Task: estimate the HISS result for a Cu substitutional on Si in low quartz (SiO2) (spin magnetic moments of 4 and 3 μB in charge states +1 and 0, respectively) (remark: the same atoms are lower as another defect; this method missed its lab check).
Answer: transition level above valence band (+1/0) 1.63 eV and transition level below conduction band (+1/0) 7.35 eV

Q: What does ωB97M-V//r2SCAN+rVV10 give for the reaction SnH4(g) + H* → SnH3* + H2(g) (exchange with a surface group; the molecule's Sn atom gives one of its own H atoms to the leaving group, and takes the surface's) at a surface Si atom on H-covered Si(001)-2×1 (2.36 nm² cell) (remark: not checked against measurements)?
A: The adsorption energy before reaction (negative if bound) is -0.32 eV, the reaction energy (from the separated reactants to the separated products) is -0.43 eV, the reaction energy (from the separated reactants to the adsorbed products, before desorption) is -0.47 eV and the desorption energy of the gaseous product is 0.04 eV.